According to LDA (VWN), ordered Rb$_{0.5}$K$_{0.5}$Ag in Fm-3m (at 2 GPa) has a density of electronic states g(E) within roughly 0.2 eV on either side of the Fermi level of 0.136 states/eV per atom.
At the DFT (r2SCAN) level, AgAuCd$_2$Bi$_2$ in R3m (+1% biaxial strain in the (0001) plane) shows a density of electronic states g(E) within roughly 0.2 eV on either side of the Fermi level of 0.330 states/eV per atom.
According to PBE+D3(BJ), SbVSe$_4$ in P-6m2 (+2% biaxial strain in the (11-20) plane) has a density of electronic states g(E) within roughly 0.2 eV on either side of the Fermi level of 0.394 states/eV per atom, a spin polarization around the Fermi energy of -15.31 %, a largest local spin magnetic moment μ$_{spin}$ of 0.978 Bohr magnetons, a total energy per atom referenced to zero strain of 4.064 meV/atom and an average in-plane normal stress (+ tensile, − compressive) of 1.450 GPa.
According to DFT (LDA), Hf$_3$Nb$_3$C$_4$ in P3m1 has a density of electronic states g(E) within roughly 0.2 eV on either side of the Fermi level of 0.627 states/eV per atom.